(100)-oriented tetragonal CoGa5Tm surface [P4/mmm, #123], 3 Ga termination above TmCoGa2
functional: r2SCAN meta-GGA
electron work function: 4.67 eV

(01-12)-oriented rhombohedral Hf2Ru3Sb2 surface [R3m, #160], half a plane of Ru termination above 2 Hf
functional: r2SCAN meta-GGA
electron work function: 3.72 eV

(100)-oriented orthorhombic CoScSi surface [Pnma, #62], Sc termination above Co
functional: r2SCAN meta-GGA
electron work function: 2.73 eV

(001)-oriented orthorhombic BiCoLa4Sn surface [Cmcm, #63], La2CoSnBi termination above 2 La
functional: r2SCAN meta-GGA
electron work function: 3.75 eV